First-principles data

Compound, Space group, Case, Functional, Remark, Result
BaPdZn2Si (barium palladium zinc silicide), "I4mm, tetragonal", -, rVV10, -, volume 21.5 Å³ per atom
AlIn4Sb3As2, "Imm2, orthorhombic", -, r2SCAN, doubtful: the gap is so narrow that the bands may be inverted, hole mass (harmonic mean over directions) 0.050 m_e
ZnY2O4 (zinc yttrium oxide), "Fd-3m, cubic", -, MACE-MPA-0 (machine-learned potential), without LO-TO splitting, highest zone-center phonon frequency 542 cm⁻¹
CaZnGe (calcium zinc germanide), "P4/nmm, tetragonal", -, vdW-DF-cx, -, density of states within about 0.2 eV of the Fermi level 0.182 states/eV per atom
LaNi2In2B (lanthanum nickel indium boride), "P4/mmm, tetragonal", -, PBEsol, -, lowest optical phonon at the zone centre (negative if imaginary) -59.84 cm⁻¹
Ag-Cu compound Ag5Cu, "P-3m1, trigonal", -, PET-MAD-S 1.6 (machine-learned potential), without LO-TO splitting, highest zone-center phonon frequency 194 cm⁻¹
ZnPbSn2S2Se2, P2/m, -, r2SCAN, -, highest zone-centre vibration of the computed cell 251.3 cm⁻¹
ScLiFr2Br2Cl4, "I4/mmm, tetragonal", -, PET-MAD-S 1.6 (machine-learned potential), -, shear modulus (Hill average) 12.47 GPa; Young's modulus (Hill average) 31.93 GPa; elastic constant C11 46.62 GPa; elastic constant C12 7.50 GPa; elastic constant C13 16.60 GPa; elastic constant C33 43.57 GPa
HPbSI, "C2/m, monoclinic", -, LDA, -, formation energy -0.79 eV per atom
MgCdZn2Te4, R3m, -, LDA, -, hole mass (harmonic mean over directions) 0.223 m_e
Mg2CdZnSe4 (magnesium cadmium zinc selenide), "P-4m2, tetragonal", +1% biaxial strain in the (110) plane, PBEsol, -, volume 25.8 Å³ per atom
TiSn4S4Se6, "P3m1, trigonal", +2.25% biaxial strain in the (0001) plane, HSE06+D3(BJ), -, volume 23.3 Å³ per atom
Cs2ZnSi, Cmcm, -, HISS, -, volume 38.4 Å³ per atom
K3ScCl6, R-3, -, HSE12, -, calculated smallest direct gap 6.419 eV; shear modulus (Hill average) 7.10 GPa; Young's modulus (Hill average) 18.63 GPa; elastic constant C11 29.37 GPa; elastic constant C12 14.09 GPa; elastic constant C13 10.09 GPa
CaCoF6 (calcium cobalt fluoride), "R-3m, rhombohedral", -, r2SCAN, -, net magnetic moment 0.62 μB per atom
MoGe, P213, -, HISS, -, lowest optical phonon at the zone centre (negative if imaginary) 85.39 cm⁻¹